Simulation summary

Cs$_{2}$KLi$_{3}$Se$_{3}$O$_{12}$ (No. 44) by HSE06 -> average nearest-neighbor distance around K (CN = 16) 3.423 Å